Computed values

According to r²SCAN, Ag2ScNpO6 (P21/c) has an electron occupation of the 4d subshell per silver atom of 9.8, a centroid of the occupied Ag 4d PDOS (E_VBM = 0) of -1.61 eV, an electron occupation of the 3d subshell per scandium atom of 1.2, a centroid of the occupied Sc 3d PDOS (E_VBM = 0) of -3.37 eV, an electron occupation of the 6d subshell per neptunium atom of 1.8 and a centroid of the occupied Np 6d PDOS (E_VBM = 0) of -4.25 eV. According to r²SCAN, π-ErBO3 has a conduction-band effective mass at 16° from the normal to the (001) plane of 1.2 m0, a m_e* at 16° from a of 1.4 m0 and an effective electron mass in the b direction of 2.4 m0. According to r²SCAN, NbCoNiRh (Pmmm) has a CIELAB lightness L* of 85, an a* of 0.00, a CIELAB b* of -1 and a CIE 1976 a,b chroma of 1. According to r²SCAN, BaCuInF7 (C2/c) has a B/G of 2.04, a longitudinal elastic wave velocity (v_l) of 4.10 km s⁻¹, a shear sound velocity of 2.23 km s⁻¹, an average acoustic velocity of 2.49 km s⁻¹, a Debye temperature θ_D of 306 K and a minimum lattice thermal conductivity κ_min of 0.81 W/mK.